Computed values

formula & symmetry & system & functional & remark & result \\
\hline
Al & Fm-3m & cleavage through a sheet of As on Al sites in the (111) plane, 3.63 As per nm² or 1 per 4 primitive cells of the plane, neutral cell, cut between atomic planes 2.30 Å apart & PBEsol on rescaled r²SCAN geometries & not checked against measurements & relaxed work of separation (both faces together) 1.621 J/m² \\
rhodium & Fm-3m & cleavage fracture on (100) planes, cut across the 1.90 Å interlayer gap & RPBE on rescaled r²SCAN geometries & not checked against measurements & relaxed work of separation (both faces together, in the 1×1 cell) 4.30 J/m²; rigid work of separation (both faces together, unrelaxed) 4.41 J/m²; peak traction (in rigid separation, estimated at r2SCAN's peak opening) 31.1 GPa \\